Relaxed structures from a DFT study of interstitial Mg at the perfect screw dislocation in BN (F-43m)

They can include metastable forms and reference structures, such as a clean host or a free molecule. Learned potentials proposed many of the starting structures, and made any amorphous part.

The defect in the dipole's cell (B288MgN288, charge +2), relaxed in r2SCAN:
577
Lattice="13.5706 -12.5353 1.2763 13.1723 12.5353 -1.2763 0 0 10.2107" pbc="T T T"
N 7.885 5.975 -0.59
B 9.378 6.474 -0.465
N 10.875 3.883 -0.352
N 16.78 6.034 -0.366
B 18.261 6.567 -0.441
N 9.377 8.024 -0.437
N 15.311 3.936 -0.281
B 12.347 4.421 -0.312
B 16.778 4.479 -0.338
N 12.341 5.985 -0.335
B 13.815 6.525 -0.313
N 13.808 8.088 -0.287
B 10.857 8.563 -0.332
B 15.281 8.627 -0.282
N 13.872 1.827 -0.159
B 15.318 2.377 -0.194
N 10.849 10.127 -0.246
N 15.262 10.191 -0.202
B 12.313 10.678 -0.169
N 12.481 -0.289 0.03
N 16.9 -0.246 0.048
B 9.507 0.191 0.008
B 25.121 0.23 0.015
B 2.743 0.284 0.021
B 13.916 0.259 -0.015
B 18.333 0.287 0.031
B 16.931 -1.819 0.22
N 8.154 -0.389 0.242
B 7.049 0.382 0.244
N 2.708 1.85 0.166
N 11.054 -2.399 0.251
B 4.16 2.391 0.252
N 4.16 3.945 0.345
B 8.087 -1.86 0.477
N 7.131 1.857 0.511
B 22.026 2.342 0.463
N 22.009 3.894 0.496
B 5.638 4.46 0.467
B 19.951 -3.973 0.564
N 19.955 -2.427 0.555
B 7.134 6.501 0.626
B 6.577 -3.895 0.759
N 6.574 -2.336 0.81
B 21.457 -1.987 0.827
N 20.484 1.868 0.779
B 8.649 2.321 0.796
N 8.64 3.883 0.77
B 19.004 4.491 0.796
N 19.008 6.037 0.784
N 5.086 -4.414 0.858
N 21.447 -0.377 0.917
N 17.527 3.953 0.918
B 10.127 4.4 0.87
N 10.12 5.962 0.852
B 11.599 6.495 0.923
B 16.033 6.553 0.933
B 17.522 2.401 1.003
N 13.096 3.908 0.994
B 14.561 4.452 0.985
N 14.559 6.013 0.96
N 11.594 8.058 0.951
N 16.029 8.113 0.959
B 13.067 8.599 1.002
B 3.552 -1.805 1.079
N 11.658 1.797 1.077
N 16.074 1.853 1.098
B 13.11 2.343 1.075
N 13.05 10.164 1.083
B 14.512 10.708 1.118
N 25.855 -0.288 1.248
B 22.92 0.216 1.233
B 20.34 0.459 1.233
N 10.292 -0.321 1.34
N 14.673 -0.26 1.302
N 3.496 -0.235 1.251
B 11.715 0.224 1.263
B 0.555 0.258 1.292
B 4.923 0.32 1.332
B 16.105 0.288 1.256
B 14.707 -1.831 1.439
N 11.865 -10.734 1.463
B 13.327 -10.19 1.466
N 13.304 -8.628 1.549
N 13.258 -2.372 1.473
B 10.301 -1.879 1.523
N 19.062 -0.214 1.475
N 4.907 1.874 1.526
B 14.774 -8.092 1.559
N 14.767 -6.529 1.589
B 11.805 -6.032 1.628
B 16.238 -6 1.619
N 11.802 -4.474 1.603
N 16.235 -4.433 1.601
B 13.269 -3.937 1.552
N 17.696 -2.337 1.584
N 22.798 1.771 1.574
B 10.332 -8.118 1.673
N 10.323 -6.562 1.699
B 17.705 -3.917 1.653
N 8.841 -2.419 1.698
B 19.164 -1.839 1.674
B 6.367 2.4 1.713
N 19.213 -6.524 1.772
B 8.833 -3.948 1.768
N 6.389 3.935 1.79
B 7.329 -5.99 1.938
N 20.705 -4.477 1.905
B 21.254 4.453 1.86
N 7.332 -4.441 1.95
N 19.748 3.965 2.031
B 7.886 4.421 1.962
N 7.885 5.979 1.962
B 22.2 -3.985 2.072
N 22.193 -2.419 2.134
B 19.707 2.453 2.108
B 9.375 6.485 2.083
B 18.26 6.568 2.107
N 9.37 8.049 2.105
B 4.335 -3.89 2.193
B 5.789 -1.794 2.245
N 9.427 1.774 2.228
N 10.876 3.883 2.2
B 12.347 4.421 2.239
B 16.774 4.483 2.207
N 12.342 5.985 2.217
N 16.778 6.036 2.183
B 13.815 6.525 2.238
B 10.851 8.575 2.216
N 4.317 -2.324 2.276
B 23.675 -1.883 2.303
N 18.254 1.896 2.301
B 10.891 2.313 2.279
B 15.313 2.378 2.348
N 15.308 3.938 2.268
N 13.809 8.088 2.265
B 15.282 8.627 2.269
N 10.836 10.14 2.299
N 15.263 10.192 2.349
N 13.867 1.828 2.39
B 12.303 10.682 2.38
N 1.299 -0.26 2.527
N 23.639 -0.318 2.467
N 5.697 -0.208 2.532
B 13.904 0.259 2.531
N 12.473 -0.289 2.581
N 16.846 -0.231 2.599
B 9.506 0.191 2.56
B 25.096 0.232 2.554
B 2.744 0.285 2.574
B 18.24 0.345 2.553
N 14.076 -10.71 2.703
B 15.533 -10.169 2.741
B 12.501 -1.856 2.722
N 2.708 1.85 2.719
B 11.109 -10.211 2.808
N 15.518 -8.606 2.826
N 14.016 -4.452 2.842
B 15.481 -3.919 2.841
N 11.052 -2.4 2.804
N 15.464 -2.348 2.765
B 16.91 -1.812 2.766
N 8.154 -0.389 2.795
B 7.049 0.382 2.797
B 4.16 2.392 2.805
N 11.077 -8.649 2.893
B 12.558 -8.112 2.856
B 16.987 -8.073 2.885
N 12.548 -6.551 2.884
N 16.985 -6.513 2.918
B 14.022 -6.016 2.864
B 11.055 -3.955 2.889
N 4.161 3.947 2.897
B 9.578 -6.029 3.021
B 18.463 -5.999 3
N 9.579 -4.484 3.001
N 18.461 -4.431 2.988
B 8.087 -1.86 3.029
B 22.02 2.353 3.016
N 22.01 3.9 3.046
B 5.639 4.462 3.018
N 8.084 -6.536 3.145
B 19.945 -3.932 3.099
N 19.938 -2.349 3.06
N 7.131 1.858 3.063
B 7.132 6.513 3.172
B 6.577 -3.894 3.311
N 20.482 1.888 3.296
B 8.65 2.321 3.349
N 8.64 3.885 3.321
N 19.007 6.043 3.335
N 5.086 -4.413 3.409
N 6.575 -2.336 3.362
B 21.439 -1.868 3.362
B 10.127 4.403 3.42
B 18.997 4.506 3.35
N 10.12 5.966 3.399
N 21.497 -0.366 3.535
N 13.095 3.91 3.546
N 17.516 3.974 3.473
B 14.559 4.456 3.535
N 14.558 6.015 3.511
B 11.599 6.498 3.472
B 16.032 6.556 3.484
N 11.593 8.062 3.499
N 16.028 8.115 3.51
B 3.552 -1.804 3.631
B 20.388 0.417 3.573
N 11.657 1.798 3.629
B 13.107 2.345 3.625
B 17.497 2.435 3.553
B 13.066 8.601 3.552
N 13.049 10.166 3.631
N 16.058 1.866 3.65
B 14.511 10.708 3.668
N 25.835 -0.287 3.792
N 3.497 -0.234 3.803
B 11.712 0.225 3.815
B 22.876 0.215 3.799
B 0.546 0.258 3.841
B 16.07 0.3 3.795
N 10.292 -0.321 3.894
N 14.655 -0.257 3.854
N 19.052 -0.195 3.897
B 4.924 0.32 3.884
N 11.86 -10.736 4.013
B 13.326 -10.192 4.018
N 13.255 -2.372 4.026
B 14.7 -1.829 3.99
N 13.303 -8.629 4.101
B 14.774 -8.092 4.111
N 14.767 -6.528 4.142
B 13.268 -3.938 4.105
N 17.687 -2.327 4.128
B 10.302 -1.879 4.077
N 22.797 1.786 4.125
N 4.907 1.875 4.079
B 10.333 -8.116 4.227
B 11.805 -6.032 4.18
B 16.239 -5.998 4.171
N 11.801 -4.474 4.155
N 16.235 -4.43 4.153
B 17.705 -3.912 4.202
B 19.143 -1.809 4.172
N 10.324 -6.562 4.251
N 19.214 -6.518 4.322
B 8.833 -3.948 4.32
N 8.842 -2.419 4.25
B 6.367 2.401 4.265
N 6.389 3.937 4.342
N 20.701 -4.455 4.446
B 21.257 4.459 4.412
B 7.33 -5.988 4.49
N 7.333 -4.44 4.502
B 7.886 4.424 4.512
N 7.885 5.983 4.51
B 22.195 -3.962 4.617
B 19.718 2.464 4.627
N 19.749 3.974 4.572
B 9.376 6.486 4.63
N 9.375 8.042 4.649
B 4.335 -3.888 4.745
N 22.192 -2.406 4.684
N 16.776 6.045 4.737
B 18.259 6.576 4.66
N 4.317 -2.323 4.828
B 5.789 -1.793 4.798
N 9.428 1.774 4.78
N 18.252 1.912 4.831
B 10.891 2.314 4.832
N 10.876 3.884 4.752
N 15.305 3.946 4.821
B 12.347 4.422 4.792
B 16.768 4.5 4.759
N 12.342 5.986 4.768
B 13.815 6.526 4.79
N 13.808 8.089 4.817
B 10.854 8.575 4.763
B 15.281 8.628 4.822
N 10.847 10.14 4.846
B 23.667 -1.874 4.855
N 13.864 1.831 4.944
B 15.302 2.391 4.896
N 15.262 10.192 4.901
B 12.309 10.683 4.928
N 23.637 -0.311 5.03
B 18.224 0.375 4.989
N 1.297 -0.26 5.076
N 12.474 -0.288 5.138
N 5.698 -0.208 5.084
N 16.841 -0.218 5.123
B 9.508 0.192 5.114
B 25.088 0.235 5.108
B 2.743 0.285 5.125
B 13.897 0.265 5.082
N 14.073 -10.711 5.254
B 15.531 -10.169 5.293
N 15.467 -2.343 5.317
B 12.504 -1.855 5.278
B 16.907 -1.809 5.309
N 8.156 -0.388 5.348
B 7.05 0.383 5.349
N 2.707 1.85 5.271
B 11.104 -10.208 5.36
N 11.079 -8.645 5.445
N 15.518 -8.606 5.378
B 12.558 -8.11 5.409
B 16.987 -8.073 5.437
N 12.55 -6.549 5.436
B 14.023 -6.015 5.417
N 14.018 -4.45 5.394
B 11.057 -3.954 5.442
B 15.483 -3.918 5.393
N 11.054 -2.399 5.358
B 4.16 2.392 5.357
N 4.161 3.947 5.449
N 16.986 -6.512 5.47
N 18.462 -4.428 5.537
B 22.04 2.353 5.548
B 9.58 -6.026 5.574
B 18.464 -5.998 5.551
N 9.58 -4.482 5.554
B 19.946 -3.929 5.643
N 19.941 -2.345 5.605
B 8.088 -1.859 5.582
N 7.131 1.858 5.615
N 22.014 3.904 5.597
B 5.639 4.462 5.57
N 8.085 -6.532 5.697
B 7.133 6.511 5.722
B 20.419 0.418 5.815
N 20.509 1.883 5.779
B 6.578 -3.892 5.864
N 6.575 -2.334 5.915
B 21.448 -1.882 5.917
B 8.649 2.322 5.901
N 8.64 3.885 5.873
B 19 4.519 5.897
N 19.007 6.05 5.884
N 5.086 -4.409 5.961
N 17.517 3.985 6.019
B 10.127 4.403 5.972
N 10.12 5.965 5.951
B 11.599 6.497 6.025
B 16.032 6.556 6.041
B 17.494 2.466 6.078
N 13.096 3.91 6.101
B 14.56 4.456 6.092
N 14.559 6.015 6.067
N 11.593 8.061 6.052
N 16.028 8.114 6.065
B 13.066 8.601 6.105
B 3.552 -1.804 6.184
N 21.486 -0.372 6.168
N 11.659 1.799 6.184
N 16.062 1.876 6.197
B 13.109 2.346 6.182
N 13.05 10.166 6.185
B 14.511 10.709 6.221
N 25.846 -0.285 6.34
B 16.062 0.325 6.311
N 10.295 -0.32 6.448
N 14.671 -0.253 6.411
N 3.496 -0.235 6.355
N 19.039 -0.179 6.369
B 11.716 0.227 6.372
B 22.89 0.219 6.371
B 0.55 0.259 6.39
B 4.923 0.32 6.436
B 14.714 -1.828 6.549
N 11.858 -10.734 6.565
B 13.323 -10.192 6.571
N 13.264 -2.369 6.581
B 10.303 -1.878 6.63
N 4.906 1.874 6.631
N 13.303 -8.628 6.654
B 14.773 -8.092 6.664
N 14.768 -6.527 6.694
B 11.807 -6.029 6.733
B 16.24 -5.999 6.724
N 11.805 -4.471 6.708
N 16.238 -4.43 6.705
B 13.272 -3.935 6.659
N 17.693 -2.331 6.679
B 19.129 -1.837 6.707
N 22.796 1.781 6.674
B 10.335 -8.112 6.78
N 10.326 -6.558 6.804
B 17.708 -3.919 6.755
N 8.843 -2.418 6.803
B 6.367 2.4 6.817
N 19.214 -6.52 6.874
B 8.835 -3.945 6.873
N 6.388 3.935 6.894
B 7.332 -5.983 7.043
N 20.707 -4.462 6.994
B 21.264 4.467 6.965
N 7.334 -4.437 7.054
N 19.75 3.993 7.106
B 7.885 4.422 7.065
N 7.885 5.978 7.063
B 22.21 -3.986 7.161
N 22.224 -2.447 7.223
B 19.746 2.496 7.213
B 9.377 6.479 7.185
B 18.261 6.57 7.217
N 9.377 8.03 7.209
B 4.335 -3.889 7.3
B 18.105 0.477 7.301
N 9.428 1.774 7.333
N 10.876 3.884 7.305
B 12.347 4.422 7.346
B 16.775 4.487 7.323
N 12.341 5.986 7.322
N 16.779 6.038 7.294
B 13.815 6.526 7.345
B 10.855 8.568 7.32
N 4.317 -2.323 7.381
B 23.692 -1.885 7.401
B 5.789 -1.793 7.351
N 18.255 1.926 7.358
B 10.892 2.314 7.386
N 15.311 3.94 7.379
N 13.808 8.089 7.371
B 15.281 8.627 7.376
N 10.847 10.134 7.406
N 13.873 1.83 7.502
B 15.313 2.384 7.464
N 15.262 10.192 7.455
B 12.311 10.681 7.485
N 1.298 -0.26 7.628
N 23.679 -0.313 7.578
N 5.698 -0.208 7.636
B 13.915 0.264 7.649
N 12.483 -0.287 7.692
N 16.909 -0.221 7.712
B 9.508 0.192 7.667
B 25.11 0.235 7.654
B 2.743 0.284 7.677
N 14.073 -10.71 7.806
B 15.531 -10.169 7.846
B 12.509 -1.853 7.832
Mg 20.317 0.196 7.811
N 2.707 1.85 7.823
B 11.097 -10.208 7.916
N 15.518 -8.606 7.931
N 14.022 -4.447 7.947
B 15.49 -3.916 7.949
N 11.057 -2.397 7.91
N 15.487 -2.338 7.874
B 16.95 -1.817 7.884
N 8.155 -0.388 7.901
B 7.05 0.382 7.902
B 4.16 2.391 7.91
N 11.079 -8.643 7.999
B 12.557 -8.11 7.962
B 16.987 -8.074 7.989
N 12.551 -6.547 7.989
N 16.986 -6.513 8.023
B 14.024 -6.014 7.969
B 11.059 -3.951 7.995
N 4.16 3.945 8.002
B 9.582 -6.022 8.127
B 18.465 -6.001 8.104
N 9.582 -4.479 8.106
N 18.467 -4.433 8.09
B 8.088 -1.859 8.135
B 21.989 2.377 8.148
B 5.638 4.459 8.123
N 8.088 -6.526 8.248
B 19.956 -3.942 8.195
N 19.974 -2.363 8.182
N 7.131 1.857 8.168
N 22.028 3.928 8.154
B 7.132 6.502 8.277
B 6.577 -3.893 8.418
N 20.505 2.014 8.373
N 8.64 3.884 8.426
N 19.01 6.038 8.443
N 5.086 -4.412 8.516
N 6.575 -2.335 8.468
B 21.53 -1.981 8.46
B 8.649 2.322 8.454
B 10.127 4.401 8.526
B 19.004 4.497 8.468
N 10.12 5.962 8.507
N 17.529 3.955 8.583
B 14.562 4.453 8.647
N 14.559 6.013 8.619
B 11.599 6.495 8.579
B 16.033 6.553 8.594
N 11.593 8.058 8.608
N 16.028 8.113 8.618
B 3.552 -1.805 8.737
N 11.66 1.798 8.736
B 13.111 2.345 8.736
B 17.516 2.404 8.684
N 13.097 3.909 8.654
B 13.066 8.599 8.659
N 13.05 10.165 8.74
N 21.691 -0.509 8.771
N 16.078 1.858 8.763
B 14.512 10.708 8.775
N 25.851 -0.287 8.898
N 3.496 -0.235 8.908
B 11.718 0.226 8.924
B 22.982 0.178 8.926
B 0.553 0.258 8.945
B 16.124 0.302 8.931
N 10.294 -0.32 8.999
N 14.69 -0.256 8.965
B 4.923 0.32 8.989
N 11.86 -10.733 9.119
B 13.324 -10.19 9.124
N 13.265 -2.369 9.132
B 14.719 -1.827 9.102
N 13.303 -8.627 9.207
B 14.773 -8.092 9.217
N 14.768 -6.528 9.247
B 13.273 -3.934 9.211
N 17.714 -2.345 9.246
B 10.303 -1.878 9.182
N 22.795 1.774 9.24
N 4.906 1.873 9.184
B 10.335 -8.105 9.334
B 11.807 -6.027 9.286
B 16.24 -6 9.277
N 11.806 -4.47 9.261
N 16.239 -4.433 9.259
B 17.711 -3.922 9.31
N 10.33 -6.552 9.357
N 19.212 -6.525 9.428
B 8.834 -3.946 9.426
N 8.842 -2.418 9.356
B 19.204 -1.904 9.381
N 19.349 -0.384 9.394
B 6.366 2.4 9.37
N 6.388 3.934 9.448
B 21.255 4.457 9.519
B 7.331 -5.988 9.598
N 20.706 -4.478 9.558
N 7.333 -4.439 9.608
B 7.885 4.42 9.619
B 22.213 -4.014 9.736
B 19.755 2.408 9.713
N 19.752 3.959 9.695
N 22.223 -2.491 9.815
B 20.802 -0.314 9.787
B 4.335 -3.89 9.853
N 4.316 -2.324 9.934
B 5.788 -1.793 9.904
N 9.427 1.774 9.886
N 18.296 1.846 9.933
B 10.892 2.313 9.938
B 23.695 -1.904 9.974
N 1.3 -0.26 10.183
N 23.697 -0.321 10.161
N 5.697 -0.209 10.19
N 14.075 -10.71 10.36
B 15.532 -10.169 10.398
N 15.475 -2.348 10.424
B 12.506 -1.855 10.382
B 11.099 -10.209 10.469
N 15.517 -8.607 10.483
B 12.558 -8.11 10.515
B 16.985 -8.075 10.542
N 12.55 -6.549 10.542
B 14.023 -6.015 10.522
N 14.019 -4.45 10.5
B 11.057 -3.953 10.547
B 15.485 -3.919 10.5
N 11.08 -8.645 10.553
N 16.984 -6.517 10.576
N 18.461 -4.446 10.649
B 9.579 -6.026 10.68
B 18.461 -6.006 10.659
N 9.58 -4.482 10.66
N 8.084 -6.532 10.806
